DFT results

Within harmonic transition-state theory on r2SCAN+rVV10//rev-vdW-DF2, the reaction C2* → 2 C* on Si-terminated tetragonal WSi2(112) (remark: the same calculation in rev-vdW-DF2 missed its lab check on barriers; the surface itself rearranges) is found to have a log10(k_f/s⁻¹) at 200 °C of -7.7, a log10(k_f/s⁻¹) at 300 °C of -4.1, a log10(k_f/s⁻¹) at 400 °C of -1.5 and a log10 of the reverse reaction rate per site in s⁻¹ at unit coverages and 300 °C of -1.1.
the surface reaction CH3NH_ads → CH2NH_ads + H_ads on NiSi(010) terminated by both Ni and Si atoms (axis convention b < a < c) was studied in harmonic transition-state theory on r2SCAN+rVV10//rev-vdW-DF2 (remark: the same calculation in rev-vdW-DF2 missed its lab check on barriers; the barrier may be too low, as DFT didn't follow the whole path), where its log10(k_f/s⁻¹) at 200 °C equals 6.2, its log10(k_f/s⁻¹) at 300 °C equals 7.3, its log10(k_f/s⁻¹) at 400 °C equals 8.2 and its log10 of the reverse reaction rate per site in s⁻¹ at unit coverages and 300 °C equals 2.2.
Within harmonic transition-state theory on r2SCAN+rVV10//rev-vdW-DF2, the reaction tmeda* → CH3N(CH3)CH2CHN(CH3)CH3* + H* on Ni(111) (tmeda: tetramethylethylenediamine) (remark: the same calculation in rev-vdW-DF2 missed its lab check on barriers) is found to have a log10(k_f/s⁻¹) at 200 °C of 7.9, a log10(k_f/s⁻¹) at 300 °C of 9.0, a log10(k_f/s⁻¹) at 400 °C of 9.8, a log10 of the reverse reaction rate per site in s⁻¹ at unit coverages and 300 °C of 6.2 and a common logarithm of the reaction probability per molecule striking the surface from the gas at 300 °C of 0.0.
Within harmonic transition-state theory on rev-vdW-DF2, the reaction SiCl2F2* → SiClF2* + Cl* on Si-terminated NbSi2(10-12) (remark: this method missed its lab check on barriers) is found to have a log10(k_f/s⁻¹) at 200 °C of 7.8, a log10(k_f/s⁻¹) at 300 °C of 8.6, a log10(k_f/s⁻¹) at 400 °C of 9.1, a log10 of the reverse reaction rate per site in s⁻¹ at unit coverages and 300 °C of -0.3 and a common logarithm of the reaction probability per molecule striking the surface from the gas at 300 °C of -5.0.
Within harmonic transition-state theory on RPBE//rev-vdW-DF2, the elementary step CH3CH2CH2* + * → CH3CHCH2* + H* on RuAl(100) with Al termination is found to have a log10(k_f/s⁻¹) at 200 °C of 1.7, a log10(k_f/s⁻¹) at 300 °C of 3.7, a log10(k_f/s⁻¹) at 400 °C of 5.1 and a log10 of the reverse reaction rate per site in s⁻¹ at unit coverages and 300 °C of 8.1.
Within harmonic transition-state theory on rev-vdW-DF2, the reaction Al(CH3)* → Al* + CH3* on Al-terminated γ-TiAl(110) (remark: this method missed its lab check on barriers) is found to have a log10(k_f/s⁻¹) at 200 °C of -0.7, a log10(k_f/s⁻¹) at 300 °C of 1.6, a log10(k_f/s⁻¹) at 400 °C of 3.1 and a log10 of the reverse reaction rate per site in s⁻¹ at unit coverages and 300 °C of 10.9.
the reaction CH2CCH* → CH2C* + CH* on Co(0001) was studied in harmonic transition-state theory on RPBE//rev-vdW-DF2, where its log10(k_f/s⁻¹) at 200 °C equals 1.7, its log10(k_f/s⁻¹) at 300 °C equals 3.7, its log10(k_f/s⁻¹) at 400 °C equals 5.1 and its log10 of the reverse reaction rate per site in s⁻¹ at unit coverages and 300 °C equals 6.5.
the reaction CH3CH2CH2CH3* → CH3CH2CH2CH2* + H* on Si-terminated ZrSi2(021) (axes c < a < b) was studied in harmonic transition-state theory on r2SCAN+rVV10//rev-vdW-DF2 (remark: the same calculation in rev-vdW-DF2 missed its lab check on barriers; the barrier may be too low, as DFT didn't follow the whole path), where its log10(k_f/s⁻¹) at 200 °C equals -1.4, its log10(k_f/s⁻¹) at 300 °C equals 0.8, its log10(k_f/s⁻¹) at 400 °C equals 2.3, its log10 of the reverse reaction rate per site in s⁻¹ at unit coverages and 300 °C equals -6.7 and its common logarithm of the reaction probability per molecule striking the surface from the gas at 300 °C equals -11.7.
the surface reaction AlH(N(CH3)3)(ads) → Al(N(CH3)3)(ads) + H(ads) on RhAl(110) with Al/Rh termination was studied in harmonic transition-state theory on rev-vdW-DF2 (remark: this method missed its lab check on barriers), where its log10(k_f/s⁻¹) at 200 °C equals 13.0, its log10(k_f/s⁻¹) at 300 °C equals 13.1, its log10(k_f/s⁻¹) at 400 °C equals 13.1 and its log10 of the reverse reaction rate per site in s⁻¹ at unit coverages and 300 °C equals 11.0.
Within harmonic transition-state theory on optB88-vdW//rev-vdW-DF2, the reaction AlF* + H* → Al* + HF* on Al-terminated Al3Ta(110) (remark: the same calculation in rev-vdW-DF2 missed its lab check on barriers; a lower path, on which other bonds change too, may exist) is found to have a log10 of the site-normalized forward rate constant in s⁻¹ at unit coverages, 200 °C of -3.4, a log10 of the site-normalized forward rate constant in s⁻¹ at unit coverages, 300 °C of -0.6, a log10 of the site-normalized forward rate constant in s⁻¹ at unit coverages, 400 °C of 1.4 and a log10 of the reverse reaction rate per site in s⁻¹ at unit coverages and 300 °C of 9.6.
Within harmonic transition-state theory on RPBE//rev-vdW-DF2, the reaction Ta(N(CH3)2)* + H* → Ta* + HN(CH3)2* on N-terminated ε-TaN(10-11) (remark: the saddle is only one stage's, and another may be higher; DFT didn't follow the whole path) is found to have a log10 of the site-normalized forward rate constant in s⁻¹ at unit coverages, 200 °C of -18.0, a log10 of the site-normalized forward rate constant in s⁻¹ at unit coverages, 300 °C of -12.8, a log10 of the site-normalized forward rate constant in s⁻¹ at unit coverages, 400 °C of -9.1 and a log10 of the reverse reaction rate per site in s⁻¹ at unit coverages and 300 °C of 2.4.
CH2NH2(ads) → CH2NH(ads) + H(ads) on CoSi2(110) with mixed Co/Si termination was studied in harmonic transition-state theory on r2SCAN+rVV10//rev-vdW-DF2 (remark: the same calculation in rev-vdW-DF2 missed its lab check on barriers), where its log10(k_f/s⁻¹) at 200 °C equals 6.0, its log10(k_f/s⁻¹) at 300 °C equals 7.3, its log10(k_f/s⁻¹) at 400 °C equals 8.2 and its log10 of the reverse reaction rate per site in s⁻¹ at unit coverages and 300 °C equals 5.2.
Within harmonic transition-state theory on rev-vdW-DF2, SiClCH₃* ⟶ SiCH₃* + Cl* at the Si-terminated (011) facet of IrSi (lattice constants b < a < c) (remark: this method missed its lab check on barriers) is found to have a log10(k_f/s⁻¹) at 200 °C of 10.0, a log10(k_f/s⁻¹) at 300 °C of 10.6, a log10(k_f/s⁻¹) at 400 °C of 11.0 and a log10 of the reverse reaction rate per site in s⁻¹ at unit coverages and 300 °C of 10.1.
Within harmonic transition-state theory on rev-vdW-DF2, cyclo[CCCHCHCHCH]* + O* → cyclo[CCCCHCHCH]* + OH* on Ir(111) (remark: this method missed its lab check on barriers) is found to have a log10 of the site-normalized forward rate constant in s⁻¹ at unit coverages, 200 °C of -2.9, a log10 of the site-normalized forward rate constant in s⁻¹ at unit coverages, 300 °C of -0.2, a log10 of the site-normalized forward rate constant in s⁻¹ at unit coverages, 400 °C of 1.8 and a log10 of the reverse reaction rate per site in s⁻¹ at unit coverages and 300 °C of 7.4.
Within harmonic transition-state theory on RPBE//rev-vdW-DF2, the bond scission of adsorbed NH2N that gives NH2* and N* on molybdenum (111) is found to have a log10(k_f/s⁻¹) at 200 °C of 11.3, a log10(k_f/s⁻¹) at 300 °C of 11.6 and a log10(k_f/s⁻¹) at 400 °C of 11.9.
Within harmonic transition-state theory on optB88-vdW//rev-vdW-DF2, the reaction HI* → H* + I* on Co/Si-terminated CoSi(100) (remark: the same calculation in rev-vdW-DF2 missed its lab check on barriers; the saddle is mainly another motion than the bond's breaking) is found to have a log10(k_f/s⁻¹) at 200 °C of 11.7, a log10(k_f/s⁻¹) at 300 °C of 11.7, a log10(k_f/s⁻¹) at 400 °C of 11.8, a log10 of the reverse reaction rate per site in s⁻¹ at unit coverages and 300 °C of 3.3 and a common logarithm of the reaction probability per molecule striking the surface from the gas at 300 °C of 0.0.